Calculated properties

* V_O+2H near the interface of a-SiO2 on a-InGaZnO4 (model 2), 0.5 Å deep in a-InGaZnO4, measured from interface 1: TASK (remark: one site in one model; the glass itself may hold the carrier; includes a wider rearrangement of the stack; the same calculation in HSE06 missed its lab check) transition level above valence band of amorphous InGaZnO4 (+2/0) 2.11 eV
* defect complex of an oxygen vacancy and an added nitrogen atom near the a-Al2O3/a-InGaZnO4 heterointerface, 0.7 Å deep in a-InGaZnO4, measured from interface 2: TASK (remark: one site in one model; a metastable level in HSE06; includes a wider rearrangement of the stack; an unsure charge correction; the same calculation in HSE06 missed its lab check) transition level above valence band of amorphous InGaZnO4 (+3/+2) 1.10 eV